{"formula": "SiF4 (silicon tetrafluoride)", "sg": "I-43m, cubic", "xc": "r²SCAN+D3(BJ)", "remark": "without LO-TO splitting", "highest optical phonon frequency at Γ [cm⁻¹]": 980}
{"formula": "T′-La2CuO4", "sg": "I4/mmm", "case": "-2.25% biaxial strain in the (100) plane", "xc": "AM05", "electronic DOS in a window of about ±0.2 eV centered on the Fermi energy [states/eV per atom]": 0.159, "strain energy [meV atom⁻¹]": 9.793, "mean in-plane stress σ∥ (positive = tensile) [GPa]": -4.882}